First-principles data

Intact adsorbed H2O on bare α-Al2O3 (0001) substrate (θ = 0.73 nm⁻²) was studied in r2SCAN on r2SCAN+rVV10 geometries, where its vacuum level (VL) shift due to the adsorbate, referenced to the adsorbate-free surface equals -0.38 eV. Intact adsorbed MeSO3H on (101)-oriented α-cristobalite SiO2 with a single-silanol surface concentration of 4.9 × 10¹⁴ cm⁻² (θ = 0.61 nm⁻²) was studied in r2SCAN on r2SCAN+rVV10 geometries, where its vacuum level (VL) shift due to the adsorbate, referenced to the adsorbate-free surface equals 0.43 eV. Within r2SCAN on r2SCAN+rVV10 geometries, intact adsorbed SiMe3(OEt) on hydroxylated monoclinic HfO2(-111), with 2.3 terminal OH and 2.3 bridging OH per nm² (coverage 0.76 per nm²) is found to have a vacuum level (VL) shift due to the adsorbate, referenced to the adsorbate-free surface of -0.64 eV. Reacted SiMe3(NHSiMe3) (split into C3H9Si (on Si) and C3H10NSi (on Si)) on Si(100)-p(2×2) (clean, buckled dimers) (θ = 0.85 nm⁻²) was studied in r2SCAN on r2SCAN+rVV10 geometries (remark: other products may be lower), where its vacuum level (VL) shift due to the adsorbate, referenced to the adsorbate-free surface equals -0.71 eV. Within r2SCAN on r2SCAN+rVV10 geometries, intact adsorbed acetylacetone (enol) on bare GaAs (110) substrate (θ = 0.74 nm⁻²) is found to have a vacuum level (VL) shift due to the adsorbate, referenced to the adsorbate-free surface of -1.16 eV. Within r2SCAN on r2SCAN+rVV10 geometries, reacted NF3 (split into FNO (with O from the slab, with no bond to the surface), F (on Ga and Zn) and F (on Ga)) on amorphous InGaZnO4 surface with OH at an areal density of 6.9 nm⁻² (θ = 0.86 nm⁻²) (remark: one small patch, and a learned potential made the glass; the surface is metastable, as it has a lower form; other products may be lower) is found to have a vacuum level (VL) shift due to the adsorbate, referenced to the adsorbate-free surface of 0.27 eV. Within r2SCAN on r2SCAN+rVV10 geometries, reacted AlMe2Cl (split into C2H6Al (on O) and Cl (on Zn)) on hydroxyl-terminated wurtzite ZnO(0001) with bridging OH at a surface density of 5.6 nm⁻² (θ = 0.92 nm⁻²) (remark: the slab has an unscreened polarization field; other products may be lower) is found to have a vacuum level (VL) shift due to the adsorbate, referenced to the adsorbate-free surface of 1.82 eV. Intact adsorbed PH3 on bare β-Si3N4(0001) (coverage 0.67 per nm²) was studied in r2SCAN on r2SCAN+rVV10 geometries (remark: the surface is metastable, as it has a lower form; at best metastable, as a reacted form is lower), where its vacuum level (VL) shift due to the adsorbate, referenced to the adsorbate-free surface equals -0.69 eV. Within r2SCAN on r2SCAN+rVV10 geometries, the adsorbed product of the step OH* + EtSH → SEt* + H2O on hexagonal La2O3(0001) hydroxylated to 10.0 OH groups/nm² (θ = 0.83 nm⁻²) (remark: one of several forms of this termination; the surface is metastable, as it has a lower form; the product may have lower forms) is found to have a vacuum level (VL) shift due to the adsorbate, referenced to the adsorbate-free surface of 0.22 eV. The adsorbed product of the step OH* + EtSH → SEt* + H2O on bixbyite-phase Y2O3(111) after hydroxylation, with 3.1 OH/nm² in bridging positions (θ = 0.52 nm⁻²) was studied in r2SCAN on r2SCAN+rVV10 geometries (remark: the product may have lower forms), where its vacuum level (VL) shift due to the adsorbate, referenced to the adsorbate-free surface equals 0.09 eV. Intact adsorbed AlMe3 on AlN(0001) with NH3 adsorbed on a quarter of the first-layer Al atoms and NH2 on all the others (θ = 1.00 nm⁻²) was studied in r2SCAN on r2SCAN+rVV10 geometries (remark: the slab has an unscreened polarization field), where its vacuum level (VL) shift due to the adsorbate, referenced to the adsorbate-free surface equals 1.15 eV. Within r2SCAN on r2SCAN+rVV10 geometries, the adsorbed product of the step O-H* + Hf(NMe2)4 → O-Hf(NMe2)3* + HNMe2 on bixbyite-phase In2O3(111) after hydroxylation, with 3.4 OH/nm² in bridging positions (θ = 0.56 nm⁻²) (remark: the product may have lower forms) is found to have a vacuum level (VL) shift due to the adsorbate, referenced to the adsorbate-free surface of 0.35 eV. The adsorbed product of the step Si-H* + HfCl4 → Si-HfCl3* + HCl on (2×1)-reconstructed Si0.5Ge0.5(100) with each dimer atom capped by a single H (θ = 0.82 nm⁻²) was studied in r2SCAN on r2SCAN+rVV10 geometries (remark: one random arrangement of the alloy; the product may have lower forms), where its vacuum level (VL) shift due to the adsorbate, referenced to the adsorbate-free surface equals 0.12 eV. Within r2SCAN on r2SCAN+rVV10 geometries, reacted SiH2Cl2 (split into SiH2 (on O) and 2 × Cl (on Zr)) on hydroxylated (-111) surface of monoclinic ZrO2 with 4.5 bridging OH groups per nm² (θ = 0.75 nm⁻²) (remark: other products may be lower) is found to have a vacuum level (VL) shift due to the adsorbate, referenced to the adsorbate-free surface of 0.64 eV. Intact adsorbed MeOH on Ge(100)-p(2×2) (clean, buckled dimers) (θ = 0.78 nm⁻²) was studied in r2SCAN on r2SCAN+rVV10 geometries, where its vacuum level (VL) shift due to the adsorbate, referenced to the adsorbate-free surface equals -0.51 eV.